Simulation summary

When BPH (No. 160) is calculated with HSE06, the calculated Eg^dir is 4.11 eV.